First-principles data

| crystal | symmetry | functional | remark | B0 [GPa] |
|---|---|---|---|---|
| GeSi4C4Sn | I-4 | DFT (PBEsol) | - | 162 |
| Ni3Ir4 | I4/mmm | MACE-MPA-0 (machine-learned potential) | - | 310 |
| BiY2FeO6 | R3 | MACE-MPA-0 (machine-learned potential) | not the ground state | 135 |
| AgCdInSe3 | Cc | SevenNet-l3i5+D3(BJ) (machine-learned potential) | - | 49 |